{"formula": "amorphous InGaZnO4", "case": "Zn atom (neighbours O at 1.91, 1.97, 2.07 and 2.11 Å; nearest metal Ga at 2.85 Å; 5.99 Å from the defect) at an O vacancy (charge +1; the missing O was bonded to 2 Ga and 1 Zn; nearest metals Ga at 1.1 Å, Zn at 2.1 Å, Ga at 2.8 Å, Ga at 3.0 Å and Ga at 3.2 Å)", "xc": "DFT-r2SCAN", "remark": "a learned potential made the glass; this form is never the stable one in HSE06", "net s spin on the atom (in its PAW sphere) [electrons]": -0.003, "net p spin on the atom (in its PAW sphere) [electrons]": 0.002, "net d spin on the atom (in its PAW sphere) [electrons]": 0.014}
{"formula": "amorphous In-Zn oxide (In:Zn = 2:1)", "case": "In atom (neighbours O at 2.06, 2.07, 2.10, 2.10 and 2.33 Å; H at 2.29 Å; nearest metal Zn at 3.19 Å; 2.17 Å from the defect) at an O vacancy holding two H (charge +1; as two H on metals; the missing O was bonded to 3 In and 1 Zn; nearest metals In at 2.2 Å, In at 2.2 Å, In at 2.5 Å, Zn at 2.6 Å and In at 3.3 Å)", "xc": "LAK on r2SCAN geometries", "remark": "a learned potential made the glass; the structure isn't a minimum in HSE06; this form is never the stable one in HSE06", "net s spin on the atom (in its PAW sphere) [electrons]": -0.003, "net p spin on the atom (in its PAW sphere) [electrons]": -0.003, "net d spin on the atom (in its PAW sphere) [electrons]": 0.006}
{"formula": "amorphous gallium-zinc oxide (1:1 Ga:Zn)", "case": "O atom (neighbours Ga at 1.89 Å (which has 3 O), Zn at 1.99 Å (4 O), Zn at 1.99 Å (4 O), Zn at 2.11 Å (4 O); 3.16 Å from the defect) at an O vacancy holding one H (charge 0; as H on metal; the missing O was bonded to 2 Ga and 1 Zn; nearest metals Ga at 1.9 Å, Ga at 1.9 Å, Zn at 2.0 Å, Ga at 3.6 Å and Ga at 3.6 Å)", "xc": "HSE06 on r2SCAN geometries", "remark": "a learned potential made the glass; it may ionize in a larger cell; this form is never the stable one in HSE06", "net s spin on the atom (in its PAW sphere) [electrons]": 0.009, "net p spin on the atom (in its PAW sphere) [electrons]": 0.040}
{"formula": "amorphous indium-gallium oxide (1:2 In:Ga)", "case": "O atom (neighbours Ga at 1.86 Å (which has 4 O), Ga at 1.86 Å (3 O), Ga at 1.95 Å (5 O); 2.84 Å from the defect) at an O vacancy (charge +1; the missing O was bonded to 3 Ga; nearest metals Ga at 1.9 Å, Ga at 2.0 Å, Ga at 2.5 Å, In at 3.2 Å and Ga at 3.3 Å)", "xc": "HSE06 on r2SCAN geometries", "remark": "a learned potential made the glass; it may ionize in a larger cell; this form is never the stable one in HSE06", "net s spin on the atom (in its PAW sphere) [electrons]": 0.007, "net p spin on the atom (in its PAW sphere) [electrons]": 0.035}
{"formula": "amorphous phase of In-Ga-Zn-O with 1:3:6 cation stoichiometry", "case": "Zn atom (neighbours O at 1.95, 1.96, 2.14 and 2.18 Å; nearest metal Zn at 2.91 Å; 1.96 Å from the defect) at an O vacancy (charge +1; the missing O was bonded to 4 Zn; nearest metals Zn at 1.9 Å, Zn at 2.0 Å, Zn at 2.3 Å, Zn at 2.5 Å and Zn at 2.6 Å)", "xc": "LAK on r2SCAN geometries", "remark": "a learned potential made the glass; it may ionize in a larger cell; this form is never the stable one in HSE06", "net s spin on the atom (in its PAW sphere) [electrons]": 0.027, "net p spin on the atom (in its PAW sphere) [electrons]": 0.025, "net d spin on the atom (in its PAW sphere) [electrons]": 0.007}
{"formula": "amorphous Ga2O3", "case": "O atom (neighbours Ga at 1.83 Å (which has 4 O), Ga at 1.87 Å (4 O), Ga at 1.90 Å (4 O); 2.7 Å from the defect) at interstitial H (charge 0; as a hydroxyl; nearest metals Ga at 2.1 Å, Ga at 2.5 Å, Ga at 2.6 Å, Ga at 3.0 Å and Ga at 3.0 Å)", "xc": "HSE06 on r2SCAN geometries", "remark": "a learned potential made the glass; it may ionize in a larger cell; this form is never the stable one in HSE06", "net s spin on the atom (in its PAW sphere) [electrons]": 0.012, "net p spin on the atom (in its PAW sphere) [electrons]": 0.046}
{"formula": "amorphous Ga-Zn oxide (Ga:Zn = 2:1)", "case": "H atom (neighbours Ga at 1.56 Å (which has 3 O), Zn at 1.95 Å (4 O); nearest O at 2.40 and 2.62 Å) at an O vacancy holding one H (charge 0; as H on metal; the missing O was bonded to 2 Ga and 1 Zn; nearest metals Zn at 1.6 Å, Ga at 1.9 Å, Ga at 2.2 Å, Zn at 3.3 Å and Zn at 3.6 Å)", "xc": "HSE06 on r2SCAN geometries", "remark": "a learned potential made the glass; this form is never the stable one in HSE06", "net s spin on the atom (in its PAW sphere) [electrons]": 0.001}
{"formula": "amorphous phase of In-Ga-Zn-O with 10:1:1 cation stoichiometry", "case": "In atom (neighbours O at 2.09, 2.10, 2.13, 2.26 and 2.27 Å; nearest metal In at 3.23 Å; 2.27 Å from the defect) at an O vacancy (charge +1; the missing O was bonded to 3 In; nearest metals In at 2.0 Å, In at 2.2 Å, In at 2.3 Å, In at 3.1 Å and In at 3.6 Å)", "xc": "LAK on r2SCAN geometries", "remark": "a learned potential made the glass; it may ionize in a larger cell; this form is never the stable one in HSE06", "net s spin on the atom (in its PAW sphere) [electrons]": 0.009, "net p spin on the atom (in its PAW sphere) [electrons]": 0.008, "net d spin on the atom (in its PAW sphere) [electrons]": 0.004}
{"formula": "amorphous phase of In-Ga-Zn-O with 3:2:1 cation stoichiometry", "case": "In atom (neighbours O at 2.08, 2.09, 2.12, 2.16 and 2.17 Å; nearest metal In at 3.28 Å; 4.8 Å from the defect) at an O vacancy (charge +1; the missing O was bonded to 3 In; nearest metals In at 2.1 Å, In at 2.4 Å, In at 3.2 Å, In at 3.3 Å and Ga at 3.5 Å)", "xc": "LAK on r2SCAN geometries", "remark": "a learned potential made the glass; it may ionize in a larger cell; this form is never the stable one in HSE06", "net s spin on the atom (in its PAW sphere) [electrons]": 0.009, "net p spin on the atom (in its PAW sphere) [electrons]": 0.003, "net d spin on the atom (in its PAW sphere) [electrons]": 0.001}
{"formula": "amorphous indium-gallium oxide (1:5 In:Ga)", "case": "Ga atom (neighbours O at 1.82, 1.89 and 1.91 Å; nearest metal Ga at 2.89 Å; 1.87 Å from the defect) with the most spin in its sphere at an O vacancy (charge +1; the missing O was bonded to 4 Ga; nearest metals Ga at 1.9 Å, Ga at 2.1 Å, Ga at 2.4 Å, Ga at 2.4 Å and Ga at 3.2 Å)", "xc": "LAK on r2SCAN geometries", "remark": "a learned potential made the glass; this form is never the stable one in HSE06", "net s spin on the atom (in its PAW sphere) [electrons]": 0.131, "net p spin on the atom (in its PAW sphere) [electrons]": 0.111, "net d spin on the atom (in its PAW sphere) [electrons]": 0.007}
{"formula": "amorphous indium-gallium oxide (1:1 In:Ga)", "case": "O atom (neighbours Ga at 1.85 Å (which has 4 O), Ga at 1.86 Å (3 O), In at 2.19 Å (5 O); 2.88 Å from the defect) at an O vacancy (charge +1; the missing O was bonded to 3 Ga; nearest metals Ga at 1.8 Å, Ga at 2.0 Å, Ga at 2.5 Å, In at 3.4 Å and Ga at 3.9 Å)", "xc": "LAK on r2SCAN geometries", "remark": "a learned potential made the glass; it may ionize in a larger cell; this form is never the stable one in HSE06", "net s spin on the atom (in its PAW sphere) [electrons]": 0.010, "net p spin on the atom (in its PAW sphere) [electrons]": 0.042}
{"formula": "amorphous In-Zn oxide (In:Zn = 1:2)", "case": "O atom (neighbours In at 2.16 Å (which has 4 O), In at 2.25 Å (6 O), In at 2.37 Å (6 O), In at 2.44 Å (6 O); 2.66 Å from the defect) at an O vacancy (charge +1; the missing O was bonded to 2 In and 2 Zn; nearest metals In at 1.8 Å, Zn at 2.0 Å, In at 2.6 Å, Zn at 3.0 Å and Zn at 3.0 Å)", "xc": "LAK on r2SCAN geometries", "remark": "a learned potential made the glass; this form is never the stable one in HSE06", "net s spin on the atom (in its PAW sphere) [electrons]": 0.005, "net p spin on the atom (in its PAW sphere) [electrons]": 0.092}